DFT results

| Formula | Symmetry | Case | Theory | Result |
|---|---|---|---|---|
| AlTiNbO6 | Cc | Ge substituting for Al, 1 in 4 | r²SCAN+rVV10 | net spin moment of the cell 1 μB; largest spin moment on one atom 0.389 μB |
| Sc10Ge3As3 | P-62m | V_Sc^{×} center (next to 3 As, 2 Ge and 10 Sc), vs. pure elements, 32 atoms/cell | PET-OMat-S (machine-learned potential) | formation energy 2.24 eV |
| Ta4InC2As | P-6m2 | P substituting for As, 1 in 4 | r2SCAN | lattice constant a 3.245 Å; lattice constant c 13.00 Å; mean distance from the doped site to its 6 nearest neighbours 2.580 Å; change in volume per atom -0.522 % |
| Mg3ZnO4 | Imm2 | neutral Zn vacancy, 32-atom cell | TPSS | net spin moment of the cell 2 μB; largest spin moment on one atom 0.262 μB |
| Mg4CeNdSi4 | I4/mmm | - | PBEsol | calculated band gap 0.00 eV |
| Ca2Cu3Al | P63/mmc | - | HSE06 | volume 18.9 Å³/atom |
| Pb4BaSe5 | Immm | - | r2SCAN | formation energy -1.01 eV/atom |
| Ti8C2N3 | C2/m | (110) surface, 10.2 Å film | PBEsol | density of states within about 0.2 eV of the Fermi level 0.834 states/eV per atom |